Computed values

- (001)-oriented polar orthorhombic ZrO<sub>2</sub> (space group Pca2_1) between short-circuited titanium-terminated TiN(111) electrodes, 8 cation planes thick, rock-salt TiN strained to fit the film, abrupt single-domain model, polarization counted from cubic fluorite, with 1/2 O removed and 1/2 N added for each outermost cation at its top interface, polarized away from the top interface, planes counted from the interface that the polarization points away from: r²SCAN+rVV10 (remark: not checked against measurements) out-of-plane polar cation-anion offset in cation plane 2 0.23 Å, out-of-plane polar cation-anion offset in cation plane 3 0.24 Å, out-of-plane polar cation-anion offset in cation plane 4 0.25 Å, out-of-plane polar cation-anion offset in cation plane 5 0.25 Å, out-of-plane polar cation-anion offset in cation plane 6 0.24 Å, out-of-plane polar cation-anion offset in cation plane 7 0.23 Å
- short-circuited Mo(110)/Hf<sub>0.5</sub>Zr<sub>0.5</sub>O<sub>2</sub>(001)/Mo(110) capacitor with a polar Pca2_1 film, 8 cation planes thick, ordered alloy, bcc Mo strained to fit the film, abrupt single-domain model, polarization counted from cubic fluorite, with Pt in place of the metal of the electrode's first plane at its top interface, polarized toward the top interface, planes counted from the interface that the polarization points away from: r²SCAN+rVV10 (remark: not checked against measurements; an electrode reconstructed) out-of-plane polar cation-anion offset in cation plane 2 0.33 Å, out-of-plane polar cation-anion offset in cation plane 3 0.35 Å, out-of-plane polar cation-anion offset in cation plane 4 0.35 Å, out-of-plane polar cation-anion offset in cation plane 5 0.36 Å, out-of-plane polar cation-anion offset in cation plane 6 0.37 Å, out-of-plane polar cation-anion offset in cation plane 7 0.38 Å